{"formula": "corundum (alumina)", "case": "chlorine-silicon pair (Cl_O–Si_Al), charge -1, spin 1/2, about C1 symmetry, nucleus: Al with 5 O at 1.80 to 1.99 Å and 1 Cl at 2.13 Å, 4.49 Å from the atom with the most spin", "xc": "r2SCAN on HSE06 geometries", "aluminum-27 nuclear quadrupole coupling eQV_zz/h [MHz]": -4.72, "spin-up minus spin-down electron count in the atom's Voronoi cell [electrons]": 0.010}
{"formula": "wurtzite AlN", "sg": "P63mc", "case": "B on Al's site next to Hf on Al's site, charge 0, spin 1/2, about C1 symmetry, nucleus: Al with 4 N at 1.87 to 1.89 Å, 3.06 Å from the atom with the most spin", "xc": "HSE06 hybrid DFT", "aluminum-27 nuclear quadrupole coupling eQV_zz/h [MHz]": 3.67, "η": 0.79, "spin-up minus spin-down electron count in the atom's Voronoi cell [electrons]": 0.013, "integrated s spin density inside the atomic PAW sphere [electrons]": 0.004, "d-orbital spin population in the atom's PAW sphere [electrons]": 0.004}